Simulation summary

Compound  Symmetry  System  Theory  Remark  E_f [eV]
hexagonal tungsten aluminum nitride W2AlN  P6_3/mmc, #194  V_{Al}^{0}, 32-atom simulation cell, with respect to the elemental phases  SevenNet-l3i5 (machine-learned potential)  -  2.49
trigonal ordered In0.5Ga0.5P  P3m1, #156  Ga_{In}^{0} (site 3 of 3), 36-atom simulation cell, with respect to the elemental phases  PBE+D4  doubtful: it includes the strain energy of another functional's geometry  -0.39
monoclinic Sb4SSe3I4  Pm, #6  V_{Se}^{0} (site 2 of 3), 24-atom simulation cell, with respect to the elemental phases  SevenNet-0+D3(BJ) (machine-learned potential)  -  1.23
triclinic InSbTe3  P-1, #2  Sb_{Te}^{0} (next to 3 In, 2 Sb and 1 Te), 30-atom simulation cell, with respect to the elemental phases  PET-MAD-S 1.6 (machine-learned potential)  -  0.43
orthorhombic GeSi2  Imm2, #44  Ge_{Si}^{0} (next to 4 Si), Si-rich limit, 30-atom supercell  DFT (LDA)  doubtful: it includes the strain energy of another functional's geometry  -0.01
monoclinic ordered In0.8Ga0.2As  Cm, #8  V_{In}^{0} (site 2 of 4), 30-atom simulation cell, with respect to the elemental phases  DFT-PBEsol  doubtful  2.99
rhombohedral Ti5C2N3  R-3m, #166  V_{Ti}^{0} (site 2 of 3), 40-atom simulation cell, with respect to the elemental phases  MACE-MPA-0 (machine-learned potential)  -  4.42
orthorhombic ordered In0.25Ga0.25Al0.5Sb  Pmm2, #25  V_{Sb}^{0} (next to 2 Al and 2 In), 32-atom simulation cell, with respect to the elemental phases  MACE-MPA-0+D3(BJ) (machine-learned potential)  -  1.96